With HSE06 + SOC, we obtain for n-type conduction in Ba₃Ge₂B₆O₁₆ [P1̄] a Seebeck coefficient at 300 K (doping 1e+18 per cm³) of -430 μV/K, a Seebeck coefficient at 300 K (doping 1e+19 per cm³) of -237 μV/K, a Seebeck coefficient at 300 K (doping 1e+20 per cm³) of -83 μV/K and a Seebeck coefficient at 300 K (doping 1e+21 per cm³) of -16 μV/K.

With r²SCAN + SOC, we obtain for n-type conduction in Ruddlesden–Popper NaPrTiO₄ a Seebeck coefficient at 600 K (doping 1e+18 per cm³) of -626 μV/K, a Seebeck coefficient at 600 K (doping 1e+19 per cm³) of -428 μV/K, a Seebeck coefficient at 600 K (doping 1e+20 per cm³) of -230 μV/K and a Seebeck coefficient at 600 K (doping 1e+21 per cm³) of -55 μV/K.

With r²SCAN + SOC, we obtain for BaSrPdO3 [C2/m] (remark: The undoped crystal's own electrons and holes change the coefficient by 10 μV/K or more up to 10¹⁹ per cm³ at 600 K and up to 10²⁰ at 900 K, and the second set's often at heavier doping and lower temperature too. Those values, of which some even have their sign reversed, hang on the gap, and on giving electrons and holes the same relaxation time. r2SCAN usually makes a gap too narrow. HSE06 gives these bands a gap of 2.01 eV) a undoped conductivity over relaxation time (300 K) of 0.00019 ×10¹⁸ per Ω m s, a undoped conductivity over relaxation time (600 K) of 0.11 ×10¹⁸ per Ω m s and a undoped conductivity over relaxation time (900 K) of 1.1 ×10¹⁸ per Ω m s.

With DFT (r2SCAN), we obtain for double perovskite Ba₂ScNbO₆ (600 K) a frequency below which heat is carried (50%) of 83 cm-1 and a frequency below which heat is carried (90%) of 294 cm-1.

Calculations on Dy₃NiGaSe₇ [P6₃] with DFT (r2SCAN) yield a vibrational free energy (50 K) of 24 meV/atom, a vibrational free energy (100 K) of 19 meV/atom, a vibrational free energy (200 K) of -5 meV/atom, a vibrational free energy (298 K) of -40 meV/atom, a vibrational free energy (600 K) of -192 meV/atom and a vibrational free energy (1000 K) of -453 meV/atom.

Calculations on valence-band holes in Sr₂CaP₂ [Cmc2₁] with HSE06 + SOC yield a Seebeck coefficient at 600 K (doping 1e+18 per cm³) of 629 μV/K, a Seebeck coefficient at 600 K (doping 1e+19 per cm³) of 431 μV/K, a Seebeck coefficient at 600 K (doping 1e+20 per cm³) of 241 μV/K and a Seebeck coefficient at 600 K (doping 1e+21 per cm³) of 84 μV/K.

With r²SCAN+rVV10, we obtain for LaInS₃ [P2₁/m] a vibrational free energy (50 K) of 32 meV/atom, a vibrational free energy (100 K) of 28 meV/atom, a vibrational free energy (200 K) of 8 meV/atom, a vibrational free energy (298 K) of -23 meV/atom, a vibrational free energy (600 K) of -159 meV/atom and a vibrational free energy (1000 K) of -399 meV/atom.

With DFT (r2SCAN), we obtain for LiBiF₆ [R3̄] (300 K) a median free path (heat carriers) of 13 nm, a median speed (heat carriers) of 1.8 km/s and a median lifetime (heat carriers) of 6.1 ps.

Calculations on Cu₂MgSiS₄ [I4̄2m] with DFT (r2SCAN) (remark: signs depend on the cell's orientation) yield a piezoelectric strain coefficient (d14) of -4.1 pC/N and a piezoelectric strain coefficient (d36) of -7.1 pC/N.

Calculations on ScTaCo₂Sb₂ [Pmn2₁] with DFT (r2SCAN) yield an elastic constant (C11) of 263 GPa, an elastic constant (C12) of 102 GPa, an elastic constant (C13) of 77.3 GPa, an elastic constant (C22) of 254 GPa, an elastic constant (C23) of 76.6 GPa and an elastic constant (C33) of 287 GPa.

Calculations on holes in Tl4V2O7 [P-3m1] with HSE06 + SOC yield a highest power factor over relaxation time (300 K) of 3.4 ×10¹⁰ W/(m K² s), a highest power factor over relaxation time (600 K) of 9.8 ×10¹⁰ W/(m K² s) and a highest power factor over relaxation time (900 K) of 18 ×10¹⁰ W/(m K² s).

Calculations on CaMg₂WO₆ [R3] with DFT (r2SCAN) (remark: without LO-TO splitting) yield a top optical phonon of 797 cm-1.